{"formula": "intermetallic Ag3Zn2", "sg": "#166", "case": "Hg incorporated on the Zn sublattice, 1 out of 14", "xc": "PBEsol", "density of states within about 0.4 eV of the Fermi level [states/eV per atom]": 0.279}
{"formula": "TiMoAg2Al4", "sg": "P4/mmm", "xc": "optB88-vdW", "density of states within about 0.4 eV of the Fermi level [states/eV per atom]": 0.641, "spin polarisation near the Fermi level [%]": 9.51, "largest spin moment on one atom [μB]": 0.942}
{"formula": "Ti2HfCN2", "sg": "#156", "xc": "PW91", "density of states within about 0.4 eV of the Fermi level [states/eV per atom]": 0.345}
{"formula": "Pd2Au3Sb2Si3", "sg": "#10", "xc": "RPBE", "density of states within about 0.4 eV of the Fermi level [states/eV per atom]": 0.372}
{"formula": "HfNbZr4Ti2Si8", "sg": "Pm", "xc": "PBE", "density of states within about 0.4 eV of the Fermi level [states/eV per atom]": 0.379, "energy of mixing from HfZr2TiSi4 and NbZr2TiSi4 in the Pm structure [meV/atom]": -4.115}
{"formula": "tin copper oxide SnCuO2", "case": "Ga incorporated on the Cu sublattice in a sheet, dopant: Ga, 11.1%", "xc": "BLYP", "density of states within about 0.4 eV of the Fermi level [states/eV per atom]": 0.254}
{"formula": "AlB2-type TaB2", "sg": "#191", "xc": "SCAN", "density of states within about 0.4 eV of the Fermi level [states/eV per atom]": 0.313}
{"formula": "gold antimonide AuSb2", "sg": "#205", "case": "Bi incorporated on the Sb sublattice, dopant: Bi, 12.5%", "xc": "r2SCAN", "density of states within about 0.4 eV of the Fermi level [states/eV per atom]": 0.402}
{"formula": "Al", "sg": "Fm-3m", "xc": "PBE+D3", "density of states within about 0.4 eV of the Fermi level [states/eV per atom]": 0.406}
{"formula": "zirconium tantalum carbide ZrTa2C3", "sg": "#164", "case": "Hf incorporated on the Zr sublattice, 1 out of 4", "xc": "PBEsol", "density of states within about 0.4 eV of the Fermi level [states/eV per atom]": 0.292}
{"formula": "eta-AuSn4", "sg": "#68", "case": "Pt incorporated on the Au sublattice, dopant: Pt, 16.7%", "xc": "PBEsol", "density of states within about 0.4 eV of the Fermi level [states/eV per atom]": 0.373}
{"formula": "Al3Ni2", "sg": "R-3m", "case": "Pd substituting for Ni, 25% Pd", "xc": "r2SCAN", "density of states within about 0.4 eV of the Fermi level [states/eV per atom]": 0.574}